DFT results

MgHfCuZn (110) (F-43m, no. 216), t_film = 4.5 Å by r²SCAN → mean distance to the nearest neighbour 2.688 Å, distance between the film's outermost nuclei 2.953 Å, shortest distance between two atoms 2.585 Å